First-principles data

AgInSn2 [P4/mmm], Pb substituting for Ag, 1 in 9 by GGA-PBEsol => density of states within about 0.4 eV of the Fermi level 0.404 states/eV per atom
AlAsIn2Sb2 [#22] by GGA-PBEsol => density of states within about 0.4 eV of the Fermi level 0.407 states/eV per atom
Nb2Se2Te4W [#156], neutral vacant Nb site (site 1 of 2), supercell of 36 atoms by TASK => density of states within about 0.4 eV of the Fermi level 0.393 states/eV per atom
Al3Hf4 [#191], +3% biaxial strain in the (0001) plane by r²SCAN => density of states within about 0.4 eV of the Fermi level 0.443 states/eV per atom
HfN4TaZr2 [#156], neutral vacant Ta site, supercell of 32 atoms by HSE06 => density of states within about 0.4 eV of the Fermi level 0.250 states/eV per atom
Mo5W3 [#229], substitutional Fe on the Mo site (next to 8 Mo), 1-in-20 replacement by r2SCAN+rVV10 => density of states within about 0.4 eV of the Fermi level 0.520 states/eV per atom, spin polarisation near the Fermi level 4.91 %, largest spin moment on one atom 3.030 μB
HfP3Y2 [#139] by MS-PBEl => density of states within about 0.4 eV of the Fermi level 0.256 states/eV per atom
Ni6Pd3Pt [#6] by r²SCAN => density of states within about 0.4 eV of the Fermi level 0.898 states/eV per atom, spin polarisation near the Fermi level -64.21 %, largest spin moment on one atom 1.011 μB, energy of mixing from Pt2Ni3 and Pd2Ni3 in the Pm structure 8.311 meV/atom